First-principles data

rev-vdW-DF2 gives GeMn3 (Pm-3n) (remark: doubtful) a net magnetization of 0.52 Bohr magnetons per atom. As measured, GeMn3 (D0_22, I4/mmm) has a saturation moment per atom of 0.23 μB (298 K, composition Mn3.4Ge).

PBEsol predicts that C2CrHf4N3 (I4mm) (lattice parameters set to Ti4CrC2N3 values) has an average nearest-neighbor distance ⟨dNN⟩ of 2.043 Å and an average distance from the Hf site to its 6 nearest neighbors of 2.105 Å.

mBJ gives MgB4 (Pnma) (+2.4% biaxial strain in the (001) plane) a calculated band-gap energy of 0.39 eV.

LDA predicts that PdSn4 (Ccce) (remark: doubtful) has a DOS near EF (about ±0.2 eV) of 0.422 states/eV per atom.

r2SCAN predicts that C4Ta3V (Pm-3m) has an a-axis lattice constant of 4.410 Å, a ρ of 12.43 g/cc, an average nearest-neighbor distance ⟨dNN⟩ of 2.205 Å, a d_min(V–first shell) of 2.205 Å and a maximum distance from V to its first-shell neighbors of 2.205 Å.

AM05 predicts that Co2NiTi (P4/mmm) (P = 5 GPa) has an average volume per atom of 10.9 Å^3/atom.

HSE06+D3(BJ) predicts that P4Te3 (R-3m) has a calculated band-gap energy of 0.00 eV.

PET-OMat-S (machine-learned potential) gives BiCd2O6Sb (R-3) a bulk modulus of 120 GPa.